Computed values

crystal & symmetry & case & theory & remark & result \\
\hline
Si(OH)$_{2}$F–CH$_{3}$ in aqueous solution & - & reactant state, dash marks the bond to be attacked & ωB97M-V/SMD//B3LYP-D4 & - & Wiberg bond order (WBO) of the silicon–carbon bond to the leaving group 0.83; intrinsic atomic orbital partial charge on the central silicon atom 1.91 e; IAO charge on the leaving C -0.95 e; E$_{HOMO}$ -11.756 eV; LUMO energy (may be a diffuse state) 0.713 eV \\
one Co atom on substrate-free monolayer 1H-WS$_{2}$ with a W-centred vacancy including three of its first-shell S atoms (cut from the top face) & - & relaxed adsorption geometry, approach from above & r²SCAN+rVV10 & - & electrons lost by Co according to Bader charge analysis 0.49 e; Hirshfeld spin population of Co, N↑ − N↓ 1.74 Bohr magnetons; total magnetic moment 3 Bohr magnetons; minimum Co–S distance 2.20 Å; minimum Co–W distance 3.05 Å \\
dimerized Si(100)-(2×1) surface saturated with one H atom per dimer atom & - & reaction Si-H* + BCl3 → Si-Cl* + BHCl2, surface cell area 1.18 nm², p = 10 Pa & transition-state theory on ωB97M-V//r²SCAN+rVV10 & r2SCAN+rVV10 missed its lab check on sticking probabilities & log₁₀ of the net reaction rate per surface site (s⁻¹) at 150 °C, side reactions ignored -5.1; log₁₀ of the net reaction rate per surface site (s⁻¹) at 250 °C, side reactions ignored -4.1; log₁₀ of the net reaction rate per surface site (s⁻¹) at 350 °C, side reactions ignored -3.3; log₁₀ of the net reaction rate per surface site (s⁻¹) at 450 °C, side reactions ignored -2.8 \\
gaseous ScCl2(NEtMe)⁻ & - & doublet, anion of: dichloro(ethylmethylamido)scandium & ωB97X-D3(BJ) & - & q$_{Hirshfeld}$(Sc) 0.21 e; net charge on each Cl atom from Hirshfeld population analysis -0.40 e; sum of Hirshfeld atomic charges over the ethylmethylamido ligand -0.40 e; integrated spin density on the Sc atom (Hirshfeld partitioning) 0.92; Hirshfeld spin on each Cl 0.02; Hirshfeld spin on the ethylmethylamide ligand 0.04 \\
NbP & I41md & free-standing 0.67 nm thick (100) film, 4 atomic layers, 300 K, current along [001] & r²SCAN & not checked against measurements & ballistic electrical conductance per unit width with a rigid -0.2 eV shift of the Fermi level 1.50 G₀/nm; ballistic electrical conductance per unit width with a rigid -0.1 eV shift of the Fermi level 1.45 G₀/nm; ballistic electrical conductance per unit width with a rigid +0.1 eV shift of the Fermi level 2.93 G₀/nm; ballistic electrical conductance per unit width with a rigid +0.2 eV shift of the Fermi level 2.65 G₀/nm \\
gaseous SiEt(NMe2)⁻ & - & doublet, anion of: (dimethylamido)(ethyl)silicon & ωB97X-D3(BJ) & more diffuse functions might bind the anion more; the ion is at best metastable & center-to-ligand Si-C separation 1.953 Å; Si–N distance 1.819 Å; C–Si–N angle 99 degrees \\
two-atom system of uncharged Al and Ar in free space & - & lowest-energy state found, with respect to the isolated atoms & scalar-relativistic LDA & not checked against measurements & interaction potential at an internuclear distance of 0.4 Å 1125.3 eV; interaction potential at an internuclear distance of 0.45 Å 820.2 eV; interaction potential at an internuclear distance of 0.5 Å 606.0 eV; interaction potential at an internuclear distance of 0.6 Å 352.3 eV; interaction potential at an internuclear distance of 0.7 Å 221.6 eV; interaction potential at an internuclear distance of 0.8 Å 148.8 eV \\
gas-phase dissociation MoCl2(OEt)⁻ → MoCl2 + OEt⁻ & - & - & ωB97M-V//ωB97X-D3(BJ) & not checked against measurements & dissociation energy at 0 K 3.98 eV \\
HfO$_{4}$Zr & P2$_{1}$, #4 & point defect In$_\text{Hf}$, atomically ordered alloy & DD-RSH-CAM & this method missed its lab check & (+1/-1) level relative to the valence band maximum 1.68 eV; (+1/-1) level's depth below the conduction band minimum 5.06 eV \\
reaction Al(N(CH3)2)2(CH3)* → Al(N(CH3)2)2* + CH3* on Al-terminated γ-TiAl(110) & - & - & rev-vdW-DF2 & the saddle has no imaginary mode on a rigid slab & Al-C separation at the saddle point for the dissociating bond 3.68 Å; Bader charge on the adsorbate in the transition state (net) -1.63 e; zero-point vibrational energy correction to the forward reaction barrier -0.06 eV \\
GaInO$_{4}$Zn & P2/m, #10 & point defect N$_\text{O}$, ordered cation arrangement, O site bonded to 2 Ga and 2 Zn at 1.99 Å on average, net magnetization 2 μB (q = +3), 1 μB (q = +2) & HSE06 & one charge is never the lowest (negative U); the spin is unsure; an unsure charge correction; from an extrapolated curve; such barriers missed their lab check, and real ones can be far lower & classical activation energy for electron capture at charge +3, from the CC diagram 0.02 eV \\
Br-atom loss on electron ionization of gaseous ZrClBr (products: ZrCl⁺ + Br + 2 e⁻) & - & - & ωB97M-V//ωB97X-D3(BJ) & not checked against measurements & thermochemical threshold at 0 K 11.14 eV \\
IrSi & Pnma, #62 & point defect N$_\text{i}$, NH$_{3}$/H$_{2}$ atmosphere at 1 bar per gas, in the absence of compound formation & r²SCAN+rVV10 on rescaled r²SCAN geometries & not checked against measurements & log10 of the nitrogen solubility (atoms per host atom) at 100 °C -31.1; log10 of the nitrogen solubility (atoms per host atom) at 400 °C -16.9; log10 of the nitrogen solubility (atoms per host atom) at 800 °C -10.1 \\
self-diffusion along the Σ9 (221) symmetric [1$\bar{1}$0] tilt boundary of an fcc Ir bicrystal & - & - & PBEsol & the same calculation in r2SCAN missed its lab check & energy of formation of an Ir vacancy 1.61 eV; E^f$_{SIA}$ (Ir) 2.92 eV \\
amorphous oxide with a metal composition of In:Ga:Zn = 2:1:2 & - & O atom (bonded to 3 In; 2.96 Å from the defect) at an O vacancy holding two H (charge +2; as one H on metal and a hydroxyl; the missing O was bonded to 3 In and 1 Ga; nearest metals Ga at 1.8 Å, In at 2.3 Å, In at 2.5 Å, In at 2.5 Å and Ga at 3.6 Å) & r²SCAN & such values missed their lab check; a learned potential made the glass & ¹⁷O quadrupolar coupling constant C_Q 5.50 MHz; asymmetry η$_{Q}$ of the quadrupole coupling tensor 0.83 \\
AlNi & Pm$\bar{3}$m, #221 & (2 2 $\bar{1}$) face, unreconstructed stepped surface with (110) terraces, edge termination ranked second in stability by PBEsol at midpoint chemical potentials, minimum coordination number 7 (on Ni), Al-deficient by 0.5 atoms per period vs. bulk and terraces & PBEsol & not checked against measurements & E$_{surf}$ (chemical potentials midway between the pure elements' limits) 2.32 J m⁻² \\
an isolated pair of neutral Na and Os atoms & - & lowest electronic state found, head-on collision, by centre-of-mass energy & scalar-relativistic CCSD(T) & not checked against measurements & r$_{min}$ at 300 eV 0.752 Å; r$_{min}$ at 1000 eV 0.533 Å \\
stack of MoSe2, MoSe2 and WSe2 (bottom to top) in AbA CaC BcB stacking & - & site order bottom to top, uppercase = anion, coherently strained layers & rev-vdW-DF2 & not checked against measurements & a 3.296 Å; interlayer binding energy per interface 22.59 meV/Å²; potential step (top vacuum minus bottom vacuum) 149.5 mV; out-of-plane 2D polarisation (positive upwards) 1.324 pC/m \\
WC-type NTa & - & - & r²SCAN (VASP) & not checked against measurements & S$_{F}$, summed over both spins 1.09 Å⁻²; average Fermi velocity 4.38 ×10⁵ m/s; DOS at E$_{F}$ 0.0250 states/(eV atom) \\
rutile TiO2 & P42/mnm & Fe on Ti's site, charge -2, spin 2, about D2h symmetry, nucleus: O with 2 Ti at 1.88 Å and 1 Fe at 2.04 Å, 2.04 Å from the atom with the most spin, mean of 2 alike & r²SCAN on HSE06 geometries & in a test radical the isotropic part was over 25% off the all-electron value & Fermi contact hyperfine coupling a$_{iso}$ of ¹⁷O -12.1 MHz; uniaxial hyperfine constant b of the oxygen-17 nucleus (A∥ = a + 2b) -1.09 MHz \\
gas-phase dissociative electron attachment e⁻ + Zr(MeCp)Me(OMe) → Zr(MeCp)Me⁻ + OCH3 & - & - & ωB97M-V//ωB97X-D3(BJ) & not checked against measurements; a ground state's spin is unsure & thermochemical threshold at 0 K 4.79 eV \\
bixbyite In2O3 & Ia-3 & Ca on In's site, C2-symmetric In site, charge -1, no free-carrier scattering, 1e20 defects/cm³ & PBEsol (partly with r²SCAN force constants) + T-matrix and Boltzmann transport & the same calculation in r2SCAN missed its lab check on dopants that give free carriers; the defect's scattering is probably a little low & loss of lattice thermal conductivity (LTC) at 300 K 4.4 %; 1/κ$_{defective}$ − 1/κ$_{pristine}$ at 300 K 3.6 m K/kW \\
Gd-doped m-ZrO$_{2}$ (P21/c), 18.8 cat% Gd, with 4.69% compensating O vacancies & - & fully relaxed, single Zr$_{26}$Gd$_{6}$O$_{61}$ SQS & r²SCAN+rVV10 & - & mass density 6.145 g cm⁻³; effective frequency of the polar lattice vibrations 332 cm^-1 \\
bare Cu(111) versus methylated amorphous SiO2 (a model of SiOCH), with 2.8 Si-CH3 and 1.4 OH per nm² & - & initial uptake of bis(cyclopentadienyl)ruthenium after the inhibitor (dimethylamino)trimethylsilane (100 Pa; a full layer wherever it stays), precursor at 10 Pa & transition-state theory on rev-vdW-DF2//r²SCAN+rVV10 (no better than guessing on published processes) & this method missed its lab check on sticking probabilities; first steps on ideal surfaces, not a film's selectivity; one patch of a glass that a learned potential made; the slab may have a lower form; this approach missed its lab check on selectivity; uptake on Cu(111) may be too high & orders of magnitude by which uptake on Cu(111) is faster than on SiOCH at 150 °C 21.2; orders of magnitude by which uptake on Cu(111) is faster than on SiOCH at 250 °C 16.3; orders of magnitude by which uptake on Cu(111) is faster than on SiOCH at 350 °C 13.2 \\
Al self-diffusion along the coincidence interface of Al(111) with Al2-terminated α-Al2O3(0001) & - & coincidence-site match of 3:1 surface cells, θ = 30°, Al$_{2}$O$_{3}$ strain 2.8%, 2.8% & r²SCAN & this method missed its lab check; an idealized interface; the interface's composition is only metastable; a lower structure of the clean boundary exists & V_Al migration barrier along [$\bar{1}$01] 0.55 eV; V_Al migration barrier along [1$\bar{2}$1] 0.55 eV; E$_{m}$ of the Al self-interstitial along [$\bar{1}$01] 0.31 eV; E$_{m}$ of the Al self-interstitial along [1$\bar{2}$1] 0.31 eV \\
polar orthorhombic (Pca21) Hf0.5Zr0.5O2 with Y on 6.25% of the cation sites, Ge on 3.12% of the cation sites and compensating vacancies on 1.56% of the O sites & - & stress-free, one quasi-random Zr15Hf14Y2GeO63 cell, uniform polarization reversal with the polar and spacer layers swapping roles & PBEsol & the same calculation in r2SCAN+rVV10 missed its lab check; real films switch at far lower fields & homogeneous-switching coercive field from the path's steepest slope, forward 8.2 MV/cm; intrinsic coercive field from the maximum slope of the switching path, backward 6.9 MV/cm \\
antipolar orthorhombic (Pbca) HfO2 with Y on 6.25% of the cation sites and Ta on 6.25% of the cation sites & - & stress-free, one quasi-random Hf28Y2Ta2O64 cell & r²SCAN+rVV10 & - & effective number of nearest neighbors of O 3.4; average first-shell bond length of O 2.130 Å \\
ferroelectric LiNbO3 & R3c & Mg on Nb's site & r²SCAN & this charge state isn't settled & Bader charge of the Mg atom in charge state +3 1.75 e \\
ferroelectric orthorhombic HfO$_{2}$ & - & C$_\text{O}$-Ta$_\text{Hf}$ associate, charge -1, at a 4-fold site of O, C1 symmetry, local vibrational mode: the only one, mainly a stretch of Ta-C & HSE06 at r²SCAN's lattice & its lab check passed, but had no case like this & harmonic frequency 956 cm^-1 \\
CH2CHCCH adsorbed on Mo/Si-terminated tetragonal MoSi2(110) & - & - & RPBE//rev-vdW-DF2 & the same calculation in rev-vdW-DF2 missed its lab check on binding energies & adsorption Gibbs free energy ΔG$_{ads}$(T, p) at T = 200 °C and p = 10 Pa, harmonic approximation -0.58 eV; adsorption Gibbs free energy ΔG$_{ads}$(T, p) at T = 300 °C and p = 10 Pa, harmonic approximation -0.27 eV; adsorption Gibbs free energy ΔG$_{ads}$(T, p) at T = 400 °C and p = 10 Pa, harmonic approximation 0.05 eV \\
amorphous oxide with a metal composition of In:Ga:Zn = 5:1:6 & - & 12 O atoms (those within 4 Å of the defect) at an O vacancy (charge +2; the missing O was bonded to 2 In and 2 Zn; nearest metals In at 2.5 Å, Zn at 2.6 Å, Zn at 2.6 Å, Zn at 2.6 Å and In at 2.7 Å) & r²SCAN & not checked against measurements; a learned potential made the glass; without the cell's charged background, about 0.2 eV higher per unit of positive charge & average initial-state O 1s core-level binding energy shift relative to the same atoms in the defect-free structure 0.27 eV \\
the gas-phase reaction [YH3]2 → 2 YH3 & - & - & r²SCAN-D4//PBE0-D3(BJ) & not checked against measurements & dissociation enthalpy at 298 K 299.6 kJ/mol \\